HfPd2Li [Fm-3m] / PBEsol / K0 133 GPa